formula & symmetry & case & theory & remark & total magnetization of the cell [Bohr magnetons] & maximum site-projected spin moment [Bohr magnetons] \\
\hline
ordered In$_{0.6}$Ga$_{0.2}$Al$_{0.2}$Sb & #160 & neutral $\mathrm{Ga_{Sb}}$ (site 4 of 5), 40 atoms per supercell & DFT-PBEsol & doubtful & 0.488 & 0.037 \\
MnFe$_{2}$Al & #71 & $\mathrm{Pt_{Fe}}$, in-plane biaxial strain of +0.75%, (100) orientation (pseudocubic {110}), 1-in-16 substitution & DFT (r2SCAN) & - & 28.03 & 3.489 \\